Calculated properties

We ran ωB97X-D3(BJ) on the gas-phase protolysis BClI2 + HI → BI3 + HCl and found that its length of the reacting B–Cl bond in the first reactant is 1.73 Å, its Mayer bond order of the reacting B-Cl bond in the first reactant is 1.36, its Hirshfeld charge of B in the first reactant is 0.06 e, its length of the reacting H–I bond in the second reactant is 1.61 Å and its BO_Mayer(H–I) of the reacting bond in reactant 2 is 0.99. We ran ωB97X-D3(BJ) on the reactant complex of the gas-phase ligand exchange PtHCl(CO)2 + BH3 → PtH2(CO)2 + BH2Cl (singlet) and found that its r(B–Cl) for the bond made in the reaction is 2.09 Å and its Mayer bond order of the B–Cl bond formed in the reaction is 0.57.